First-principles data

We ran PBEsol+U on TiGeSi2O8 in C2 (remark: doubtful: the cell and its end members may not have kept one structure) and found that its energy of mixing from GeSiO4 and TiSiO4 in the C2221 structure is -0.296 meV/atom.